| formula | space group | system | functional | density of states within about 0.2 eV of the Fermi level [states/eV per atom] | energy relative to the unstrained cell [meV/atom] | mean in-plane stress, positive in tension [GPa] |
|---|---|---|---|---|---|---|
| Cu2AuGeTe4 | I-42m | +1% (001) biaxial strain | DFT-r2SCAN | 0.471 | 0.934 | 0.523 |